Computed values

Formula, Case, Method, Remark, Result
gaseous nitric acid (HNO3), "O atom (bonded to H and N), isolated molecular species", r2SCAN ΔSCF on r2SCAN+rVV10 geometries, -, vacuum-referenced O 1s core-level binding energy calibrated against one experimental peak 541.17 eV; O 1s BE shift from O with 2 bonded H neighbors in H2O vapor 1.27 eV; initial-state term of ΔE_B(O 1s) relative to O attached to 2 H in H2O gas 2.67 eV; O 1s final-state shift (screening part only) vs. O bonded to 2 H in H2O(g) -1.40 eV
a-InGaZnO4 functionalized with OH at 6.9 groups/nm², "surface O atom (bonded to H and 2 Ga; 1.8 Å below the adsorbate-free surface's top heavy atom) beside reacted F2 (split into F (on Ga and Zn) and F (on Ga)), coverage 0.86 × 10¹⁴ cm⁻²", HSE06 ΔSCF on r2SCAN+rVV10 geometries, "its lab check passed, but had no case like this; one small patch, and a learned potential made the glass; the surface is metastable, as it has a lower form; other products may be lower", O 1s XPS binding energy referred to the vacuum level of the surface before adsorption and calibrated to a single measured peak 536.22 eV; O 1s chemical shift referenced to the substrate's own O 1s line 1.69 eV